a-Ga-Zn-O (cation ratio Ga:Zn = 1:5), Zn atom (bonded to 4 O; 3.86 Å from the defect) at interstitial H (charge -1; as H on metal; nearest metals Zn at 1.6 Å, Ga at 1.7 Å, Ga at 3.1 Å, Zn at 3.2 Å and Zn at 3.4 Å) by DFT (r2SCAN) (remark: such values missed their lab check; a learned potential made the glass; usually not the lowest form at this charge) → C_Q(⁶⁷Zn) -27.9 MHz, asymmetry parameter of the nuclear quadrupole interaction 0.54
a-In-Zn-O (cation ratio In:Zn = 1:2), Zn atom (bonded to 4 O; 3.19 Å from the defect) at interstitial H (charge -1; as H on metal; nearest metals Zn at 1.8 Å, In at 1.9 Å, In at 2.3 Å, Zn at 2.8 Å and Zn at 3.2 Å) by LAK on r2SCAN geometries (remark: such values missed their lab check; a learned potential made the glass; usually not the lowest form at this charge; includes a lasting rearrangement of the glass) → C_Q(⁶⁷Zn) 19.0 MHz
a-In-Zn-O (cation ratio In:Zn = 1:5), Zn atom (bonded to 4 O; 3.31 Å from the defect) at an O vacancy with one H 2.3 Å away (charge -1; as H on metal; the missing O was bonded to 1 In and 4 Zn; the metals nearest to the vacant site are Zn at 1.5 Å, Zn at 1.7 Å, Zn at 2.0 Å, Zn at 2.4 Å and In at 2.4 Å) by DFT (r2SCAN) (remark: such values missed their lab check; a learned potential made the glass; it may ionize in a larger cell; metals trap two of the electrons, and in HSE06 such forms are almost never as stable as charge +1) → C_Q(⁶⁷Zn) -10.8 MHz, asymmetry parameter of the nuclear quadrupole interaction 0.46
amorphous phase of In-Ga-Zn-O with 1:3:6 cation stoichiometry, Zn atom (bonded to 4 O at 1.92 to 2.05 Å), defect-free, melt-quenched sample 8 by DFT (r2SCAN) (remark: such values missed their lab check; a learned potential made the glass) → C_Q(⁶⁷Zn) 17.2 MHz, asymmetry parameter of the nuclear quadrupole interaction 0.75